DFT results

clean monoclinic HfO₂(-111) surface, surface Hf atom (bonded to 5 O, and to O of the adsorbate; 1.1 Å below the adsorbate-free surface's top heavy atom) beside intact adsorbed CF3COOH, coverage 0.76 per nm² by PBEsol ΔSCF on r2SCAN+rVV10 geometries (remark: its lab check passed, but had no case like this; its calibration, in a metal, may not carry over; at best metastable, as a reacted form is lower; a bond of the surface opens; less sure for a transition metal in a compound) → Hf 4f7/2 core-level binding energy (CLBE, from the surface's pre-adsorption vacuum level, aligned to one measured peak) 21.21 eV